We ran DD-RSH-CAM on Fe on Zn's site in zinc-blende ZnS (F-43m) (remark: less sure for a partly filled d or f shell; this method missed its lab check) and found that its (+/0) donor level above the valence band is 1.19 eV and its donor ionization energy (+/0) is 2.91 eV. Experimentally, ZnS (phase not stated) has a defect level above the valence band of 1.75 eV (for Fe, single donor (0/+)) and a defect level above the valence band of 2.01 eV (for Fe, donor (0/+), substitutional on cation site).